Calculated properties

Ca4TeSeF4 (Cmmm), +3% biaxial strain in the (001) plane, other dimensions held by r2SCAN -> energy relative to the unstrained cell 13.72 meV/atom, mean in-plane stress, positive in tension 3.682 GPa
tetragonal Mg2SeTe (I-42d, No. 122), under biaxial strain of +2.4% in the (001) plane by vdW-DF-cx -> energy relative to the unstrained cell 3.620 meV/atom, mean in-plane stress, positive in tension 0.761 GPa
omega-Nb (P6/mmm, No. 191), uniaxial strain ∥ [1-100]: -1.5% by GFN1-xTB (tight binding) -> energy relative to the unstrained cell -0.306 meV/atom, uniaxial stress, positive in tension 0.229 GPa
rhombohedral In6WO12 (R-3, No. 148), under biaxial strain of -3% in the (0001) plane by PET-OMAD-S+D3(BJ) (machine-learned potential) -> energy relative to the unstrained cell 19.51 meV/atom, mean in-plane stress, positive in tension -8.961 GPa
BeZnGe2As4 (I-4), +1% uniaxial strain along [110] by r2SCAN -> energy relative to the unstrained cell 0.828 meV/atom, uniaxial stress, positive in tension 1.246 GPa
Sr4SnTe5 (I4/mmm), +1.5% uniaxial strain along [001] by PBEsol -> energy relative to the unstrained cell 2.061 meV/atom, uniaxial stress, positive in tension 1.214 GPa
WPd2 (Immm), +3% biaxial strain in the (001) plane, other dimensions held by PET-MAD-S 1.6 (machine-learned potential) -> energy relative to the unstrained cell 42.64 meV/atom, mean in-plane stress, positive in tension 14.27 GPa
B1 MgO, uniaxial strain ∥ [001]: -1% by PBEsol -> energy relative to the unstrained cell 0.767 meV/atom, uniaxial stress, positive in tension -2.645 GPa
cubic Ag3SO4F (P-43m, No. 215), uniaxial strain ∥ [110]: -1% by TM -> energy relative to the unstrained cell 0.112 meV/atom, uniaxial stress, positive in tension -0.213 GPa
trigonal TlSbTeO6 (P312, No. 149), under biaxial strain of +2% in the (0001) plane by r2SCAN -> energy relative to the unstrained cell 9.900 meV/atom, mean in-plane stress, positive in tension 4.677 GPa
tetragonal Ba2SeH2 (I4/mmm, No. 139), ε_biax = +1% in the (100) plane, all other strains zero by PBEsol -> energy relative to the unstrained cell 1.321 meV/atom, mean in-plane stress, positive in tension 0.896 GPa
white tin (Sn), uniaxial strain ∥ [100]: -1.2% by r2SCAN (remark: doubtful) -> energy relative to the unstrained cell -0.175 meV/atom
tetragonal NaLi2AgI4 (I-42m, No. 121), uniaxial strain ∥ [110]: -4.5% by optB88-vdW -> energy relative to the unstrained cell 2.228 meV/atom, uniaxial stress, positive in tension -0.494 GPa
tetragonal InAl3Sb4 (I-42m, No. 121), under biaxial strain of +1% in the (100) plane by PBEsol -> energy relative to the unstrained cell 1.383 meV/atom, mean in-plane stress, positive in tension 0.721 GPa
trigonal AcHgO6I (P312, No. 149), under biaxial strain of +3% in the (10-10) plane by PET-MAD-S 1.6+D3(BJ) (machine-learned potential) -> energy relative to the unstrained cell 9.053 meV/atom, mean in-plane stress, positive in tension 3.140 GPa
alpha-AgGaO2, ε_biax = -3% in the (0001) plane, all other strains zero by r2SCAN -> energy relative to the unstrained cell 26.43 meV/atom, mean in-plane stress, positive in tension -12.28 GPa